ordered Mg0.5Zn0.5Ga0.5Al1.5O4 [R3m, No. 160] by PBE+D3(BJ) => E_mix (ref. Zn2GaAl3O8 and Mg2GaAl3O8, both R-3m) -1.532 meV/atom